1. MnFe2PdNi2 (P4mm): DFT-PBEsol (remark: without LO-TO splitting) ω_max(Γ) 284 cm⁻¹
2. AgBC4N4 (P-43m), silver-site ruthenium (Ru_{Ag}), sublattice concentration 1/4: DFT-r2SCAN (remark: doubtful) largest on-site spin moment 1.886 μ_B
3. chalcopyrite AgGaSe2 (I-42d), Cu substituting for Ga, 1 in 8: DFT-PBEsol (remark: doubtful) substitution energy 1.8 eV
4. Hg2Zn2SeTe3 (P-4m2), zinc-site indium (In_{Zn}), sublattice concentration 1/8: DFT-r2SCAN substitution energy 0.8 eV
5. MnPt7Si2 (I4/mmm), (100) surface plane, film 3.9 angstroms in thickness: DFT (LDA) (remark: not the ground state; doubtful: it includes the strain energy of another functional's geometry) surface energy per unit area 2.4 J m⁻²
6. In3GaSe3S, neutral sulfur antisite on the indium site (S_{In}) (next to 1 Ga and 3 Se) in a sheet, 32-atom cell, μi = μi(pure element): DFT-r2SCAN ΔEf 2.6 eV
7. Rh8Sn (I4/mmm), (001) surface, 7.7 Å film: AM05 density of electronic states g(E) within roughly 0.2 eV on either side of the Fermi level 1.808 states/eV per atom
8. Mg2PtSn (P4/mmm), Cu substituting for Pt, 1 in 8: MGGAC density of electronic states g(E) within roughly 0.4 eV on either side of the Fermi level 0.319 states/eV per atom
9. VS (P-6m2), (11-20) surface, 6.2 Å film: DFT-PBEsol magnetic moment per atom 0.4 μB per atom
10. In2SeS (Pmn21), 2D sheet, N = 2 layers: r2SCAN+D3(BJ) conduction band minimum below the vacuum level 4.4 eV
11. Rb2CdSn (Cmcm): PET-OMAD-S (machine-learned potential) V/N 40 Å³ per atom
12. Zr2VPdN (P4/mmm): DFT-r2SCAN (remark: doubtful: the cells may be in different spin or electronic states, so their differences needn't come from the stated change) lattice parameter a 4.508 Å, cell parameter along the c axis 3.819 Å
13. NbW3Mo2 (Imma): DFT-r2SCAN V/N 16 Å³ per atom
14. TiZnIn2 (P4/mmm), titanium-site manganese (Mn_{Ti}), 12.5% Mn-doped: DFT-HSE06 spin polarization ratio near the Fermi energy 2.16 %, largest on-site spin moment 4.237 μ_B
15. tetragonal BiOBr (P4/nmm): evGW0@PBEsol computed smallest direct gap 3.911 eV; vs experiment: smallest direct gap 3.0 eV (293 K, optical absorption)
16. TaWN (P31m): DFT-PBEsol density of electronic states g(E) within roughly 0.4 eV on either side of the Fermi level 0.486 states/eV per atom
17. LaIrAl6 (P4/mmm), aluminum-site germanium (Ge_{Al}) (9-fold site), sublattice concentration 1/24: DFT-HSE06 density of electronic states g(E) within roughly 0.4 eV on either side of the Fermi level 0.265 states/eV per atom
18. Ag3NO3Se (R3c), P substituting for Se, 1 in 4: HLE17 total magnetization of the cell 1 μ_B, largest on-site spin moment 0.384 μ_B
19. LiBiZr2O6 (R3), oxygen-site fluorine (F_{O}) (site 2 of 2), 8.33% F-doped: r2SCAN0 (remark: doubtful) computed maximum gap around the Fermi energy 2.326 eV
20. stannite-type Cu2ZnSnSe4, copper-site iron (Fe_{Cu}), sublattice concentration 1/10: DFT-PBEsol (remark: doubtful: the moment doesn't fit the electron count, so bands are partly filled on this k-mesh) total magnetization of the cell 3.37 μ_B, largest on-site spin moment 2.833 μ_B
21. Nb8Ir (I4/mmm), (100) surface plane, film 9.7 angstroms in thickness: MS1 density of electronic states g(E) within roughly 0.2 eV on either side of the Fermi level 1.099 states/eV per atom
22. Cu, vanadium at a substitutional site, 3.7% V-doped: DFT-HSE06 density of electronic states g(E) within roughly 0.4 eV on either side of the Fermi level 0.279 states/eV per atom, spin polarization ratio near the Fermi energy 2.76 %, total magnetization of the cell 3.098 μ_B, largest on-site spin moment 2.456 μ_B
23. PdAuSn6Sb2 (C2), (100) surface plane, film 11.6 angstroms in thickness: DFT-HSE06 (remark: doubtful: the cells may differ in a second way, such as a distortion that only some of them made, so their differences needn't come from the stated change) electron work function 4.2 eV
24. PtSe2 (R-3m), sheet, 1 layer: HSEsol computed smallest direct gap 2.228 eV
25. HfZr3TiN5 (I4mm), nitrogen-site sulfur (S_{N}) (next to 4 Hf and 2 Zr), sublattice concentration 1/25: BEEF-vdW density of electronic states g(E) within roughly 0.4 eV on either side of the Fermi level 0.392 states/eV per atom
26. NbPd2 (Immm), (010) surface, 5.9 Å film: DFT-PBEsol electron work function 4.4 eV
27. MgScPt4Si2 (Amm2): mBEEF density of electronic states g(E) within roughly 0.4 eV on either side of the Fermi level 0.290 states/eV per atom
28. Cd2Zn3S4Se (Imm2): DFT-PBEsol bulk elastic modulus 69 GPa
29. MoPd9Ag2 (P4/mmm), silver-site indium (In_{Ag}), sublattice concentration 1/4: DFT-PBEsol density of electronic states g(E) within roughly 0.4 eV on either side of the Fermi level 0.934 states/eV per atom
30. BaNiSi (Cmce): MACE-MPA-0 (machine-learned potential) V/N 25 Å³ per atom
31. Ti2GaN (P63/mmc), titanium-site indium (In_{Ti}), sublattice concentration 1/16: DFT-r2SCAN density of electronic states g(E) within roughly 0.4 eV on either side of the Fermi level 0.431 states/eV per atom
32. In4GaAs3Sb2 (Cm), (010) surface plane, film 4.4 angstroms in thickness: DFT-HSE06 ionization energy 5.4 eV